Simulation summary

According to r²SCAN, orthorhombic Sr2Ge (Pnma) has a hole mass (along b) of 0.37 m_e, a hole mass (along a) of 0.54 m_e and a hole mass (along c) of 2.5 m_e. According to r²SCAN, Ca2NiRh3Si4 (P-4m2, #115) has a quadrupole coupling size (Ni) of 2.86 MHz and a highest NQR line (Ni) of 1.43 MHz.